Ba2ScBiSn2O9 (Cmmm) / r2SCAN (remark: doubtful) / directional harmonic mean hole mass ⟨1/mh*⟩⁻¹ 1.484 m0
SeS (P1), (001) in-plane biaxial strain of +3% / rMGGAC (remark: doubtful) / directional harmonic mean hole mass ⟨1/mh*⟩⁻¹ 0.990 m0
InGa6N7 (R3m), uniaxially strained by -1.5% along [1-100] / PBEsol / directional harmonic mean hole mass ⟨1/mh*⟩⁻¹ 0.504 m0 / E(ε) − E(0) 2.159 meV atom⁻¹ / uniaxial stress σ (positive in tension) -3.709 GPa
C4H8N2O2Se (P-1) / rVV10 (remark: doubtful) / directional harmonic mean hole mass ⟨1/mh*⟩⁻¹ 3.338 m0
NiAg2Mn2O6 (R3) / PBEsol / directional harmonic mean hole mass ⟨1/mh*⟩⁻¹ 5.277 m0 / largest on-site spin moment 2.678 μB
LiTiNO (Pmmn) / PBEsol / directional harmonic mean hole mass ⟨1/mh*⟩⁻¹ 0.368 m0 / G_VRH 111.7 GPa / VRH-averaged elastic modulus E 270.0 GPa / polycrystalline Poisson's ratio ν (Hill average) 0.208 / polycrystalline P-wave velocity 8.790 km/s
O2BrF (Cc) / TASK / directional harmonic mean hole mass ⟨1/mh*⟩⁻¹ 2.132 m0
Ba2CdSe2F2 (P-4m2), strained +2.4% in shear between [100] and [001] / PBEsol / directional harmonic mean hole mass ⟨1/mh*⟩⁻¹ 0.765 m0 / median photon energy of the optical transitions 5.440 eV / E(ε) − E(0) 1.374 meV atom⁻¹ / shear stress component 0.755 GPa
Ba2Cu2Te2Se (C2/m) / PBEsol / directional harmonic mean hole mass ⟨1/mh*⟩⁻¹ 0.364 m0
Sn3O4 (P2_1/c) / r2SCAN+rVV10 / directional harmonic mean hole mass ⟨1/mh*⟩⁻¹ 2.459 m0
21R-SiC (R3m), at 6 GPa / PBEsol / directional harmonic mean hole mass ⟨1/mh*⟩⁻¹ 0.637 m0 [measured: SiC (phase not stated) at ambient pressure: hole mass = 1 m_e]
AgC2N3 (Pnma) / mTASK / directional harmonic mean hole mass ⟨1/mh*⟩⁻¹ 3.656 m0
β-Be3N2, (0001) in-plane biaxial strain of +3% / optB88-vdW / directional harmonic mean hole mass ⟨1/mh*⟩⁻¹ 0.806 m0 / E(ε) − E(0) 20.10 meV atom⁻¹ / mean biaxial stress (tension positive) 14.88 GPa
rock-salt CaO, (110) in-plane biaxial strain of -1.2% / PBEsol / directional harmonic mean hole mass ⟨1/mh*⟩⁻¹ 0.843 m0 / E(ε) − E(0) 3.389 meV atom⁻¹ / mean biaxial stress (tension positive) -3.088 GPa
C7H6N4Te (P-1) / MS-PBEl / directional harmonic mean hole mass ⟨1/mh*⟩⁻¹ 3.116 m0
BeMnS2 (I-42d) / r2SCAN / directional harmonic mean hole mass ⟨1/mh*⟩⁻¹ 1.949 m0 / largest on-site spin moment 4.279 μB / median photon energy of the optical transitions 6.882 eV
Na2MgBr2Cl2 (I4/mmm) / LDA / directional harmonic mean hole mass ⟨1/mh*⟩⁻¹ 1.253 m0
C10H14O4Pt (P-1), 3 GPa / rVV10 / directional harmonic mean hole mass ⟨1/mh*⟩⁻¹ 1.560 m0
C12H8O4S4 (C222_1), (001) in-plane biaxial strain of +1.2% / r2SCAN+D3(BJ) (remark: doubtful) / directional harmonic mean hole mass ⟨1/mh*⟩⁻¹ 8.775 m0
Sr3AsClBr2 (P4/mmm) / LAK / directional harmonic mean hole mass ⟨1/mh*⟩⁻¹ 0.449 m0
RbMgCuTe2 (I-4m2), +3% [110] uniaxial strain, lateral dimensions fixed / OFR2 (remark: doubtful) / directional harmonic mean hole mass ⟨1/mh*⟩⁻¹ 0.678 m0
C5H3BrN2Se2 (P1), 4 GPa / optB88-vdW / directional harmonic mean hole mass ⟨1/mh*⟩⁻¹ 1.114 m0
Ge3Si3N8 (R3), uniaxially strained by +1.5% along [0001] / LDA (remark: doubtful) / directional harmonic mean hole mass ⟨1/mh*⟩⁻¹ 1.276 m0
Pb2In2O5 (Immm) / PBEsol (remark: doubtful) / directional harmonic mean hole mass ⟨1/mh*⟩⁻¹ 1.965 m0
GaSbSe (Cm) / r2SCAN+rVV10 / directional harmonic mean hole mass ⟨1/mh*⟩⁻¹ 0.707 m0
K2Ga2As3 (P2_1/c), +2.25% [100] uniaxial strain, lateral dimensions fixed / r2SCAN / directional harmonic mean hole mass ⟨1/mh*⟩⁻¹ 0.397 m0 / E(ε) − E(0) 3.043 meV atom⁻¹ / uniaxial stress σ (positive in tension) 1.614 GPa
CaBi2O6 (P-31m), -0.5% biaxial strain in the (10-10) plane / PBEsol (remark: doubtful) / directional harmonic mean hole mass ⟨1/mh*⟩⁻¹ 3.490 m0
Ti3WN6 (Cmc2_1) / PBEsol / directional harmonic mean hole mass ⟨1/mh*⟩⁻¹ 1.167 m0
Tl3SbBr6 (Fm-3m) / r2SCAN / directional harmonic mean hole mass ⟨1/mh*⟩⁻¹ 0.102 m0
CsRbZnFeH6 (P3m1) / rSCAN (remark: doubtful) / directional harmonic mean hole mass ⟨1/mh*⟩⁻¹ 8.163 m0
Al5InP2As4 (P3m1), +2% [1-100] uniaxial strain, lateral dimensions fixed / r2SCAN / directional harmonic mean hole mass ⟨1/mh*⟩⁻¹ 0.311 m0 / E(ε) − E(0) 3.975 meV atom⁻¹ / uniaxial stress σ (positive in tension) 2.760 GPa
Cs2ScI5 (P4/mmm) / HSE12s (remark: doubtful) / directional harmonic mean hole mass ⟨1/mh*⟩⁻¹ 0.920 m0